Within r2SCAN meta-GGA, ZnS (P63mc) (at 10 GPa) is found to have a static dielectric constant of 8. Measurements on ZnS (cubic, F-43m) at ambient pressure find a static permittivity of 8.32.